Calculations on K2Ba2AsP in P-4m2 with DFT-r2SCAN yield a CBM effective mass of 0.29 m_0. With TASK, we obtain for IrInS in Pmn2₁ a CBM effective mass of 1.48 m_0. Calculations on AlVO4 in F-43m with DFT-r2SCAN yield a CBM effective mass of 3.40 m_0. With r2SCAN-L, we obtain for Cs₅AgBr₄ in I4/mmm a CBM effective mass of 0.47 m_0. Calculations on Zn₃MoO₆ in R3 with OFR2 yield a CBM effective mass of 0.79 m_0. Calculations on Rb₂SeCl₄I₂ in I4/m with WC yield a CBM effective mass of 0.43 m_0. With DFT-PBEsol, we obtain for ScIn₂N₃ in P3m1 a CBM effective mass of 0.13 m_0. Calculations on HfTiZr₂S₆Se₂ in Cm with DFT (LDA) (remark: doubtful) yield a CBM effective mass of 0.54 m_0. With rev-vdW-DF2, we obtain for In₂ScAlAs₄ in R3m a CBM effective mass of 0.08 m_0. With TM, we obtain for Rb2K2BeP2 in R-3m a CBM effective mass of 0.31 m_0. Calculations on KRhTe2 in R-3m with TM yield a CBM effective mass of 0.23 m_0. Calculations on ZrPt₂S₂Se₄ in Cm with rVV10 yield a CBM effective mass of 0.36 m_0.